Calculated properties

crystal; space group; case; functional; remark; result
1L-GaTe (GaSe type) on polar 1L α-In2Se3; -; 1×1 on 1×1 cells, the polar layer strained to fit, the polar layer's dipole away from GaSe-type GaTe, which lies on its sixfold side; r²SCAN+rVV10; not checked against measurements; "valence band edge of GaSe-type GaTe relative to the vacuum below the polar layer -4.388 eV; conduction band offset (GaSe-type GaTe's edge minus the polar layer's) 1.484 eV; conduction band edge of GaSe-type GaTe relative to the vacuum below the polar layer -2.608 eV"
amorphous In-Ga-Zn oxide (In:Ga:Zn = 5:1:6); -; "O atom (bonded to 1 In, 1 Ga and 1 Zn; to 2 In, 1 Ga and 1 Zn without the defect; 2.53 Å from the defect) at an O vacancy (charge 0; the missing O was bonded to 2 In and 1 Ga; nearest metals Ga at 1.5 Å, In at 1.8 Å, Zn at 3.2 Å, In at 3.3 Å and Zn at 3.4 Å)"; LAK on r²SCAN geometries; "such values missed their lab check; a learned potential made the glass; includes a lasting rearrangement of the glass"; nuclear quadrupole coupling constant C_Q of ¹⁷O 4.26 MHz
the reactant complex of the gas-phase ligand exchange Ni(CH2CHCH2)Cp + AlCl3 → NiCpCl + Al(CH2CHCH2)Cl2; -; singlet; r²SCAN-D4//ωB97X-D3(BJ); "not checked against measurements; spin-contaminated"; enthalpy relative to the separated reactants at 298 K -66.8 kJ/mol
the gas-phase silylation WBr5 + SiH4 → W(SiH3)Br4 + HBr; -; -; transition-state theory with Eckart tunneling on r²SCAN-D4//ωB97X-D3(BJ); "not checked against measurements; a structure keeps a stray imaginary mode; strong spin-orbit coupling is left out"; "log₁₀ of the rate coefficient in cm³ molecule⁻¹ s⁻¹ at 100 °C in the high-pressure limit -26.7; log₁₀ of the rate coefficient in cm³ molecule⁻¹ s⁻¹ at 200 °C in the high-pressure limit -23.8; log₁₀ of the rate coefficient in cm³ molecule⁻¹ s⁻¹ at 300 °C in the high-pressure limit -21.9; log₁₀ of the rate coefficient in cm³ molecule⁻¹ s⁻¹ at 400 °C in the high-pressure limit -20.5"
glassy phosphosilicate network of composition Si32P4O74 with 0.125 P atoms per Si; -; reaction Si-O + NH3 → Si-NH2 + H-O of one molecule with one Si-O bond, scission of a representative 1.62 Å bond, with 4 O around the attacked silicon and 2 Si subtending 131° at the leaving oxygen; r²SCAN+rVV10; "not checked against measurements; the glass is a bond-switching model"; energy of the pre-reaction complex relative to the gas-phase molecule and the bare glass -0.29 eV
4H-CSi; P63mc; N atom occupying a C lattice site complexed with an As atom occupying a Si lattice site (N_C–As_Si), 4H polytype, charge 0, on the Si site with 4 C at 1.88 to 1.89 Å and the C site with 4 Si at 1.88 to 1.90 Å, atom: As with 3 C at 1.96 to 1.98 Å, part of the defect; HSE06 ΔSCF on r²SCAN geometries; such values missed their lab check; As 3d BE shift referenced to the arsenic-on-silicon defect with charge +1 -2.18 eV
InGaZnO4 (amorphous, low density, 4.75 g/cm³); -; "O atom (bonded to 1 In, 1 Ga and 1 Zn; 3.90 Å from the defect) at an O vacancy holding one H (charge +1; as H on metal; the missing O was bonded to 1 In and 2 Ga; nearest metals In at 2.0 Å, Ga at 2.7 Å, Ga at 2.9 Å, Zn at 3.2 Å and Zn at 3.3 Å)"; HSE06 on r²SCAN geometries; "such values missed their lab check; a learned potential made the glass; includes a lasting rearrangement of the glass"; nuclear quadrupole coupling constant C_Q of ¹⁷O 4.80 MHz
amorphous In-Ga-Zn oxide (In:Ga:Zn = 4:2:3); -; "O atom (bonded to 1 Ga and 3 Zn; 3.77 Å from the defect) at interstitial H (charge -1; as a hydroxyl; nearest metals Ga at 2.4 Å, Zn at 2.6 Å, Zn at 2.8 Å, In at 2.9 Å and Ga at 3.0 Å)"; r2SCAN; "not checked against measurements; a learned potential made the glass; metals trap two of the electrons, and in HSE06 such forms are almost never as stable as charge +1; without the cell's charged background, about 0.2 eV higher per unit of positive charge; with the core hole its sign may differ"; "initial-state contribution to the O 1s binding energy shift from the average over O atoms in the defect-free film 0.28 eV; ΔEB(O 1s, initial state) with respect to the same site in the defect-free cell 0.16 eV"
wurtzite (B4) ZnO with a bare (10-10) surface; -; "surface Zn atom (bonded to 3 O, and to Cl of the adsorbate; 0.1 Å below the adsorbate-free surface's top heavy atom) beside the adsorbed product of the step MoO2Cl2 → MoO2Cl* + Cl*, adsorption density 0.75 nm⁻²"; r²SCAN ΔSCF on r²SCAN+rVV10 geometries; "its lab check passed, but had no case like this; the product may have lower forms"; "XPS chemical shift of Zn 2p3/2 from the substrate component 0.27 eV; initial-state Zn 2p3/2 chemical shift referenced to the substrate signal 0.27 eV; ΔBE_final(Zn 2p3/2) vs. substrate peak 0.00 eV"
interstitial H in amorphous In-Ga-Zn oxide (In:Ga:Zn = 2:2:1); -; 168-atom sample no. 1; DD-PBE0; "a learned potential made the glass; not checked against measurements"; "level depth EC − ε(+1/-1) with each charge at its own most stable site (charge -1 limited to the hydride form) -0.58 eV; trap depth below EC of the (+1/-1) level, with the energetically preferred site taken for each charge -0.38 eV"
bare Ru(0001) surface; -; ordered monolayer of the phosphonic acid C10H6F17O3P (R-PO(OH)2 → RPO3* + H2, R = 1H,1H,2H,2H-perfluorodecyl); rev-vdW-DF2; this kind of calculation missed its lab check; coverage Γ of lowest E per molecule (tested at 2.27, 2.65 and 3.17) 3.17 molecules/nm²
the gas-phase reaction SnH3Et → SnH3 + Et; -; -; a collision-limit estimate on ωB97M(2)//PBE0-D3(BJ); not checked against measurements; "log10 of the upper-bound first-order rate constant (s⁻¹) in the high-pressure limit at 200 °C -11.5; log10 of the upper-bound first-order rate constant (s⁻¹) in the high-pressure limit at 300 °C -6.2; log10 of the upper-bound first-order rate constant (s⁻¹) in the high-pressure limit at 400 °C -2.5"
vapor-phase ligand metathesis of Hf(CH3O)4 with BH3 giving HfH(CH3O)3 and BH2OCH3; -; -; ωB97X-D3(BJ); -; "entropy of reaction at 298 K and 1 bar 18.1 J/(mol K); ΣZPE(products) − ΣZPE(reactants) 7.6 kJ/mol"
the gas-phase ion-pair formation e⁻ + SiOI2 → SiOI⁺ + I⁻ + e⁻; -; -; ωB97M-V//ωB97X-D3(BJ); not checked against measurements; thermochemical onset at 0 K 8.40 eV
orthorhombic HfO2; Pca21; interstitial H (H_i), charge 0, spin 1/2, about C1 symmetry, nucleus: Hf with 7 O at 2.04 to 2.32 Å and 1 H at 2.30 Å, 2.3 Å from the atom with the most spin; HSE06; "this charge is never the stable one; the electron may be partly the host's own"; "site spin magnetisation (Voronoi-cell integration) 0.079 electrons; atomic p spin population ρp (PAW sphere) 0.001 electrons; d-projected spin magnetization within the atom's PAW sphere 0.079 electrons"
alpha-Al2O3; R-3c; Al interstitial (Al_i), charge 0, spin 1/2, about C3 symmetry, nucleus: O with 4 Al at 1.83 to 2.02 Å, 3.67 Å from the atom with the most spin, mean of 3 alike; r²SCAN on HSE06 geometries; the state is in doubt; "¹⁷O NQCC 1.93 MHz; site spin magnetisation (Voronoi-cell integration) 0.003 electrons"
hexagonal Al3Ir; P63/mmc; migration of a lattice Al atom into a neighboring V_Al site, Al(4f) → equivalent Al(4f), d = 2.64 Å, jump vector (0, 0, 0.34) in units of a, b, c; PBEsol; "not checked against measurements; the lattice has imaginary phonons in one or more functionals; sensitive to the k-points"; migration energy Em 0.56 eV
MgO; Fm-3m; Cu on Mg's site, charge -1, no free-carrier scattering, 1e20 defects/cm³; HSE06 (partly with r²SCAN force constants) + T-matrix and Boltzmann transport; "the same calculation in r2SCAN missed its lab check on dopants that give free carriers; the defect's scattering is probably a little low"; "lattice thermal conductivity reduction at room temperature 19 %; increase in inverse thermal conductivity at room temperature 4.2 m K/kW"
the gas-phase reaction GeMe → Ge + Me; -; -; ωB97M-V//PBE0-D3(BJ); -; "ΔH_diss(298 K) of the bond 251.9 kJ/mol; reaction free energy at 298 K and 1 bar 220 kJ/mol; reaction free energy at 500 K and 1 bar 198 kJ/mol; reaction free energy at 700 K and 1 bar 175 kJ/mol"
cubic Ir; Fm-3m; unsupported nanowire of diameter 0.82 nm with its axis along [110], made, periodic cell containing 10 atoms; RPBE on rescaled r²SCAN geometries; not checked against measurements; "energy per atom relative to the bulk crystal at 0 K 1.184 eV per atom; surface excess energy based on nominal area at 0 K 2.66 J/m²"
isolated Cu adatom at the A-type step (square microfacet) of Rh(111); -; -; transition-state theory on RPBE with PBEsol's prefactor; the same calculation in r2SCAN+rVV10 missed its lab check on barriers; "adatom jump rate per path on the terrace at 25 °C 4.4e+10 s⁻¹; adatom jump rate per path on the terrace at 100 °C 9.4e+10 s⁻¹"
MoCl* dissociation to Mo* and Cl* on the Mo(111) surface; -; -; r²SCAN+rVV10//rev-vdW-DF2; the same calculation in rev-vdW-DF2 missed its lab check; transition-state energy relative to the adsorbed reactant 0.41 eV
bilayer of α-In2Se3-type Ga2Se3 (fourfold side down) sliding from AbBcA BaAcB to AbBcA CbBaC stacking; -; sites labeled bottom to top, uppercase for anions and lowercase for cations; optB86b-vdW; "not checked against measurements; rough, as the gap is nearly or fully closed; sensitive to the choice of valence shells; a change to the β form may be easier than sliding"; "sliding barrier (out of AbBcA BaAcB stacking) 17.09 meV per unit cell; sliding barrier per area (out of AbBcA BaAcB stacking) 1.366 meV/Å²; sliding barrier (out of AbBcA CbBaC stacking) 16.35 meV per unit cell"
CH2NH(ads) → CHNH(ads) + H(ads) on HfN(100) with mixed Hf/N termination; -; -; RPBE//rev-vdW-DF2; "not checked against measurements; the program warned about an electronic state"; reaction energy with each species adsorbed separately 0.15 eV
Si(100)-(2×1), with one H on each dimer atom; -; reaction GeH4 → GeH3* + H* (opening one of the surface's Si-Si bonds), 1.18 nm² cell, gas at 10 Pa; transition-state theory on optB88-vdW//r²SCAN+rVV10; r2SCAN+rVV10 missed its lab check on sticking probabilities; "common logarithm of the net per-site reaction rate in s⁻¹ at 150 °C, competition from other reactions ignored -21.0; common logarithm of the net per-site reaction rate in s⁻¹ at 250 °C, competition from other reactions ignored -16.5; common logarithm of the net per-site reaction rate in s⁻¹ at 350 °C, competition from other reactions ignored -13.4; common logarithm of the net per-site reaction rate in s⁻¹ at 450 °C, competition from other reactions ignored -11.2"
polar orthorhombic (Pca21) Hf0.5Zr0.5O2 with Ba on 6.25% of the cation sites and compensating vacancies on 3.12% of the O sites; -; (111) film at +2% biaxial strain, one quasi-random Hf15Zr15Ba2O62 cell, single domain, axis 1 the long one and 3 along the polarization as counted from fluorite; r2SCAN; "not checked against measurements; the polar phase is strongly distorted"; "elastic tensor component C11 194 GPa; elastic tensor component C22 301 GPa; elastic tensor component C33 325 GPa; elastic tensor component C23 76 GPa; elastic tensor component C13 38 GPa; elastic tensor component C12 42 GPa"
w-Al0.75Sc0.25N:B with B at 8.33% of cation sites; -; Al32Sc12B4N48 SQS (one configuration), (0001) film strained biaxially by +1%, homogeneous +P to -P or reverse switching through the layered hexagonal structure; r²SCAN+rVV10; "this method missed its lab check; real films switch at far lower fields"; "intrinsic coercive field for forward switching, from the steepest slope of the energy path 17.5 MV/cm; homogeneous-switching coercive field from the path's steepest slope, backward 22.2 MV/cm"
atomic Cl adsorbed on bare tetragonal SrTiO3(001), TiO2-ended; -; coverage 0.83 per nm²; HSE06-D3//r²SCAN+rVV10; "not checked against measurements; the program warned about an electronic state; a self-trapped state could be lower; the gap nearly closes, so it's sensitive to the cell and method; the real surface's reconstruction is left out"; "E_slab+ads − E_slab − E_ads,free -1.20 eV; adsorption energy with respect to 1/2 Cl2(g) 0.12 eV"
dissociative ionization of gaseous ScI2(OH) into ScI(OH) + I⁺ + 2 e⁻ by electron impact; -; -; r²SCAN-D4//ωB97X-D3(BJ); "not checked against measurements; includes a large, rough spin-orbit shift"; thermochemical onset at 0 K 14.21 eV
N2O on bare θ-TaN(0001) with an Ta outermost layer; -; coverage 1.12 per nm², reacted: split into N2 (on Ta) and O (on Ta), 1 N-O bond opened; vdW-DF2; "the same calculation in r2SCAN+rVV10 missed its lab check; the surface is metastable, as it has a lower form; other products may be lower"; reactive adsorption energy relative to the gas-phase molecule (negative = exothermic) -7.86 eV
gas-phase dissociative ionization e⁻ + IrCp(CO) → Ir(CO)⁺ + Cp + 2 e⁻; -; -; PBE0-D3(BJ)//ωB97X-D3(BJ); "not checked against measurements; a ground state's spin is unsure"; thermochemical onset at 0 K 11.77 eV
Ge adsorbed on free-standing single-layer 2H-MoS2; -; -; dielectric-dependent range-separated hybrid r²SCAN; such values missed their lab check; "(0/−1) defect level above the top of the valence band 2.95 eV; (0/−1) defect level below the bottom of the conduction band -0.20 eV; Fermi-level position of the 0/-1 charge-state transition, with the vacuum level as zero -3.71 eV"